Simulation summary

compound, symmetry, system, theory, remark, result
CsCl-type RhBe, -, r2SCAN structure, r²SCAN + Boltzmann transport with a constant mean free path, this method missed its lab check, low-field Hall coefficient R0 at T = 295 K 1.41 ×10⁻¹⁰ m³/C
beta-Si₃N₄, "P6₃/m, hexagonal", "C–vacancy complex (C_N–v_N), charge +1, spin 1/2, on the N site with 3 Si at a mean 1.74 Å and the N site with 3 Si at a mean 1.74 Å, about C1 symmetry, nucleus: Si with 3 N at 1.73 to 1.75 Å and 1 C at 1.85 Å, 1.85 Å from the atom with the most spin", DD-PBE0 on HSE06 geometries, this charge is never the stable one; the isotropic part lacks core polarization, A_iso(²⁹Si) 35.6 MHz; ²⁹Si anisotropic HFCC A_aniso (A∥ = A_iso + 2A_aniso) -0.97 MHz
cubic In₂O₃, -, "Si–O complex (Si_In–Oᵢ), charge 0, spin 1/2, on the In site with 6 O at a mean 2.19 Å, about C1 symmetry, nucleus: O with 3 In at 2.07 to 2.25 Å and 1 O at 2.09 Å, part of the defect and with the most spin", DD-PBE0 on HSE06 geometries, this charge is never the stable one, ¹⁷O hyperfine coupling (Axx + Ayy + Azz)/3 -57.3 MHz; ¹⁷O dipolar hyperfine coupling T (A∥ = a_iso + 2T) -110 MHz; electric quadrupole interaction constant eQV_zz/h of O-17 -8.39 MHz; Voronoi spin population of the atom 0.681 electrons
vacuum-separated Hf₀.₅Zr₀.₅O₂ (001) slab containing 6 cation planes and constructed from the tetragonal structure (space group P42/nmc), -, "indexed on a 3.6 × 3.6 × 5.2 Å cell, Hf and Zr in alternate planes, with 1 HF taken up on each face per 26 Å² cell", r²SCAN+rVV10, "not checked against measurements; the film left that phase as it relaxed, and what it became depends on the search", "mean d(M–OH) for surface OH bonded to 2 cations 2.16 Å; avg. OH Bader charge (at the surface, bound to 2 cations) -0.68 e"
"SiH2(NEt2)2 adsorbed on bare cubic TaN(100), distorted", -, "coverage 0.65 per nm², intact", r²SCAN+rVV10, "the thin slab distorts; the surface is metastable, as it has a lower form", "Bader charge on the adsorbate (net, positive for electron loss) 0.15 e; Δφ upon adsorption -0.81 eV"
the gas-phase ligand exchange ZrF4 + Zn(C2H5)2 → Zr(C2H5)F3 + Zn(C2H5)F, -, -, collision-limit rate theory on ωB97M-V//ωB97X-D3(BJ), "not checked against measurements; no saddle was found, and the real rate may be far lower", log10 of an upper limit on the reaction probability per collision at 100 °C in the high-pressure limit -13.2; log10 of an upper limit on the reaction probability per collision at 200 °C in the high-pressure limit -10.2; log10 of an upper limit on the reaction probability per collision at 300 °C in the high-pressure limit -8.3; log10 of an upper limit on the reaction probability per collision at 400 °C in the high-pressure limit -6.9
slab of Si(110) whose top-layer atoms are each capped with one H, -, "etch step (*Si)(*SiH)2SiH + H2O(g) + H2O(g) → (*Si)(*SiH)2Si(OH) + H2(g) + H2O(g) (H2O replacing H, with a second H2O as the proton's relay), 1.25 nm² cell", r²SCAN+rVV10, -, ZPE correction to the activation energy from the adsorbed state -0.07 eV; ZPE correction to ETS (referenced to the separated reactants) 0.05 eV; ZPVE correction to ΔE_coads of the two molecules in the pre-reaction state 0.12 eV; ZPE contribution to the overall reaction energy (reactants and products both separated) -0.14 eV
Cu2O(100) with 5.6 bridging OH per nm² (a model of copper's native oxide), -, "H2O adsorbed on a full inhibitor layer of aniline (bound by aniline + OH* → C6H6N* + H2O; 4.2 per nm²), 1.43 nm² cell", transition-state theory on optB88-vdW//r²SCAN+rVV10, r2SCAN+rVV10 missed its lab check on layers' densities and losses, molecular desorption activation energy from the local Arrhenius slope at 250 °C 0.32 eV; decadic logarithm of the molecular desorption rate constant in s⁻¹ at 150 °C 12.0; decadic logarithm of the molecular desorption rate constant in s⁻¹ at 250 °C 12.8
dissociation of adsorbed SiI₃OCH(CH₃)₂ into adsorbed SiI₂OCH(CH₃)₂ and adsorbed I on the Si-terminated (021) surface of C49-TiSi₂ (indexed with a < c < b), -, -, harmonic transition-state theory on rev-vdW-DF2, this method missed its lab check on barriers, "log₁₀ of the forward rate constant kf (s⁻¹) at 200 °C 12.4; log₁₀ of the forward rate constant kf (s⁻¹) at 300 °C 12.4; log₁₀ of the forward rate constant kf (s⁻¹) at 400 °C 12.4; log10 of the reverse rate constant in s⁻¹ at 300 °C, per site at unit coverages 0.1; log10 of the reaction probability per gas-surface collision at 300 °C 0.0"
N on O's site in amorphous Ga2O3, -, "at an O site originally bonded to Ga at 1.86 Å, Ga at 1.86 Å, Ga at 1.91 Å", r2SCAN, "a learned potential made the glass; not checked against measurements, and a related check on crystals missed; one site in one model; includes a lasting rearrangement of the glass", transition level (-/+) above Ev 1.55 eV
dissociation of gaseous AsS into As and S atoms, -, -, r²SCAN-D4//ωB97X-D3(BJ), not checked against measurements, "bond strength (BDE, 0 K) 4.11 eV"
"thermal ALD of Mo on Mo(321) from Mo(C6H6)2, then O3", -, "doses: 10 Pa for 2 s then 100 Pa for 10 s, with 5 s purges", a mean-field microkinetic model on RPBE//rev-vdW-DF2 (worse than guessing on published processes), "this model missed its lab check; every site acts as a step edge in the model; the precursor already loosens a ligand as it lands; the model has no sink for the precursor's carbon, so any that stays limits growth; saturation is unsure, as dense layers rebuild the surface; no growth of Mo, with solid Mo4O11 favoured; that may be false, as this functional puts deposition too far uphill; the lack of growth may be false, as a ligand can't leave in the model", net Mo atom uptake per ALD cycle at 200 °C 0.00 atoms/nm²; net Mo atom uptake per ALD cycle at 300 °C 0.00 atoms/nm²; net Mo atom uptake per ALD cycle at 400 °C 0.00 atoms/nm²